Computed values

Calculations on IrCoRuW in Pmmm, orthorhombic with HSE06 hybrid DFT yield a calculated band gap of 0.00 eV.
Calculations on PtPdMg₂Sr₂Si₄ in C222, orthorhombic with DFT (PBEsol) yield a lowest zone-center optical phonon frequency (negative if imaginary) of 85.58 cm-1.
Calculations on Sc2CoIn in P4/mmm (-1% biaxial strain in the (100) plane) with HSE06 hybrid DFT (remark: without LO-TO splitting) yield a highest-frequency Γ mode without LO–TO splitting of 265 cm-1.
With PET-OMAD-S (machine-learned potential), we obtain for Ru₅Nb in P-62m, hexagonal a mean atomic volume of 14.0 Å^3/atom.
With vdW-DF-cx, we obtain for Pt₃Rb₂Se₄ in Fmmm, orthorhombic a mean atomic volume of 26.8 Å^3/atom.
With DFT (PBEsol), we obtain for VTa2NbC4 in Pmmm an electronic density of states near the Fermi level (within about 0.2 eV) of 0.406 states/eV per atom, a Hill shear modulus of 214.7 GPa, an E_Hill of 529.2 GPa, an isotropic Poisson ratio (VRH) of 0.232, a v_L (polycrystal) of 7.496 km s⁻¹ and a polycrystalline transverse sound velocity of 4.427 km s⁻¹.
Calculations on Cs2SrCaBr6 in Fm-3m with DFT (PBEsol) yield an isotropic Poisson ratio (VRH) of 0.301, a v_L (polycrystal) of 2.963 km s⁻¹, a polycrystalline transverse sound velocity of 1.582 km s⁻¹ and a Debye temperature (elastic) of 156.0 K.
Calculations on AgYSe₂ in C2/m, monoclinic (+1% biaxial strain parallel to (010)) with DFT (PBEsol) yield a total (electronic + ionic) dielectric constant of 15.4.
With MACE-MPA-0 (machine-learned potential), we obtain for Fe₂BaC₂ in I4/mmm, tetragonal (+3% biaxial strain parallel to (001)) (remark: without LO-TO splitting) a highest-frequency Γ mode without LO–TO splitting of 542 cm-1.
Calculations on PbIr in Cmcm, orthorhombic with r2SCAN meta-GGA yield an electronic density of states near the Fermi level (within about 0.4 eV) of 0.531 states/eV per atom and a max. Γ phonon freq. (computed cell) of 165.4 cm-1.
With DFT (PBEsol), we obtain for Zr₄C₂SbTe in P-6m2, hexagonal (remark: without LO-TO splitting) a highest-frequency Γ mode without LO–TO splitting of 541 cm-1.
Calculations on SnSiP2 in I-42d with HSE06 hybrid DFT yield an electronic density of states near the Fermi level (within about 0.2 eV) of 0.041 states/eV per atom.
Calculations on NaBrF₂ in P6₃/mmc, hexagonal with PET-MAD-S 1.6 (machine-learned potential) yield a heat of formation of -1.85 eV atom⁻¹.
With PET-OMat-S (machine-learned potential), we obtain for MnV₃Ti₂ in R-3m, rhombohedral a heat of formation of -0.13 eV atom⁻¹.
With DFT (PBEsol), we obtain for In₃Sc₄N₇ in R3m, rhombohedral an electron effective mass of 0.50 m0.
With HSE06 hybrid DFT, we obtain for AlCa₂Ba in P4/mmm, tetragonal a lowest zone-center optical phonon frequency (negative if imaginary) of 50.57 cm-1.
With DFT (PBEsol), we obtain for AgScTe₂ in P-3m1, trigonal a Hill shear modulus of 22.78 GPa, an E_Hill of 60.93 GPa, an elastic stiffness constant C11 of 90.15 GPa, an elastic stiffness constant C12 of 45.04 GPa, an elastic stiffness constant C13 of 49.24 GPa and an elastic stiffness constant C33 of 95.82 GPa.
With r2SCAN meta-GGA, we obtain for SnSi₃ in Cm, monoclinic a heat of formation of 0.11 eV atom⁻¹.
With HSE06 hybrid DFT, we obtain for PbPtPO₆ in P312, trigonal (remark: without LO-TO splitting) a highest-frequency Γ mode without LO–TO splitting of 730 cm-1.
With r2SCAN meta-GGA, we obtain for ZrPd3Au2 in Cmmm (-2% biaxial strain in the (001) plane) an electronic density of states near the Fermi level (within about 0.2 eV) of 0.345 states/eV per atom, an energy difference ΔE with respect to the unstrained lattice of 8.951 meV atom⁻¹ and a mean biaxial stress (tension positive) of -4.505 GPa.
With HSEsol, we obtain for Tl3TeBr in C2/m (-3% biaxial strain in the (100) plane) a calculated direct gap E_g,dir of 1.373 eV.
With DFT (PBEsol), we obtain for VZr₂HfN₄ in P2/m, monoclinic a net spin moment of 0.13 Bohr magnetons per atom.
With BEEF-vdW, we obtain for V2AlC MAX phase in P63/mmc a calculated band gap of 0.00 eV. In the lab, it shows a band gap of 0 eV (MAX phase, a metal, no gap).
With rVV10, we obtain for GaAuSe₂ in P1, triclinic a lowest zone-center optical phonon frequency (negative if imaginary) of 53.99 cm-1.
With r2SCAN meta-GGA, we obtain for N₃Cl in Cmc2₁, orthorhombic a calculated direct gap E_g,dir of 2.716 eV.
Calculations on Na2InGaSe4 in I-4 with DFT (PBEsol) yield a heat of formation of -0.80 eV atom⁻¹.
With HSE06 hybrid DFT, we obtain for Hf2Mo in Cmcm a mean atomic volume of 20.0 Å^3/atom.
Calculations on B₃GaN₄ in P3m1, trigonal with SevenNet-0 (machine-learned potential) yield a Hill shear modulus of 151.2 GPa, an E_Hill of 390.5 GPa, an elastic stiffness constant C11 of 532.8 GPa, an elastic stiffness constant C12 of 166.6 GPa, an elastic stiffness constant C13 of 213.9 GPa and an elastic stiffness constant C33 of 557.3 GPa.
With HSE06 hybrid DFT, we obtain for antiperovskite ZnNi₃C (-0.8% biaxial strain parallel to (001)) a calculated band gap of 0.00 eV.
With DFT (PBEsol), we obtain for Al₃Ni₂V in P4/mmm, tetragonal a lowest zone-center optical phonon frequency (negative if imaginary) of 140.9 cm-1, a basal-plane resistivity due to electron-phonon scattering at 300 K of 16.70 μΩ cm, a phonon-limited electrical resistivity ρ_c at 300 K of 14.70 μΩ cm, a λ_e-ph of 0.278 and a conduction-electron mean free path at 300 K of 10.32 nm.
With r2SCAN meta-GGA, we obtain for IrZrSb in F-43m, cubic ((001) biaxial strain, ε_∥ = -3.6%, ε_⊥ = 0) a mean nearest-neighbour distance of 2.676 Å, a minimum distance from Sb to its nearest neighbors of 2.676 Å and a longest Sb bond length in the first coordination shell of 2.676 Å.
With r2SCAN+D3(BJ)-ATM, we obtain for NbTaBa₃O₈ in R3m, rhombohedral a ⟨ε_∞⟩ of 3.530, a n_avg (long-wavelength limit, mean over directions) of 1.879 and an optical birefringence (extraordinary minus ordinary) of 0.031.